crystal; system; theory; remark; Bader charge of the Fe atom [e]; total Bader charge on the ligands [e]; Δz(Fe), outward positive [Å]; smallest bond length linking the iron atom to the surface [Å]; remaining surface coordination of the Fe atom, ligands excluded
bare (01-12) surface of α-Fe2O3; top Fe atom (originally bonded to 5 O) carrying 2 hfac (the surface has 2 H on its O atoms), cell area 1.35 nm²; r2SCAN+rVV10; "a state may be metastable; crowded by its periodic images"; 1.86; -1.53; 1.15; 1.86; 3